Calculated properties

Formula  Symmetry  Case  Functional  Remark  Result
InGaZnO4  R3m  +1.5% shear strain between [11-20] and [1-100]  HSE06  -  ⟨dNN⟩ 1.985 Å; shortest Zn nearest-neighbour distance 1.984 Å; maximum distance from Zn to its first-shell neighbors 2.000 Å
nickel pyrovanadate (Ni2V2O7)  C2/c, no. 15  on the lattice of Zn2V2O7  r2SCAN  -  ⟨dNN⟩ 1.745 Å; average of the 5 shortest interatomic distances from the Ni site 1.996 Å
SnBi2ZrO6  R3, no. 146  -  HSE06  doubtful: the cell's symmetry or starting geometry may have kept it from a lower structure  ⟨dNN⟩ 2.178 Å; shortest Sn nearest-neighbour distance 2.436 Å; maximum distance from Sn to its first-shell neighbors 2.473 Å
rocksalt calcium oxide  Fm-3m, no. 225  -3.6% biaxial strain in the (110) plane, other dimensions held  HSE06  -  ⟨dNN⟩ 2.313 Å; shortest O nearest-neighbour distance 2.313 Å; maximum distance from O to its first-shell neighbors 2.356 Å
Mn5Si2Al  I4/mmm, no. 139  on the lattice of Mn5Ga2Al  PBEsol  -  ⟨dNN⟩ 2.507 Å; average of the 12 shortest interatomic distances from the Si site 2.540 Å
silver(III) oxide (Ag2O3)  Fdd2, no. 43  +2% biaxial strain in the (100) plane, other dimensions held  r2SCAN  -  ⟨dNN⟩ 1.992 Å; shortest Ag nearest-neighbour distance 1.965 Å; maximum distance from Ag to its first-shell neighbors 2.059 Å
SrCoIn  Pnma, no. 62  on the lattice of SrIrIn  PBEsol  -  ⟨dNN⟩ 2.833 Å; average of the 9 shortest interatomic distances from the Co site 3.005 Å
Mg2Hg2SSe3  R3m, no. 160  +1.5% uniaxial strain along [1-100], other dimensions held  HSE06  -  ⟨dNN⟩ 2.577 Å; shortest Se nearest-neighbour distance 2.588 Å; maximum distance from Se to its first-shell neighbors 2.682 Å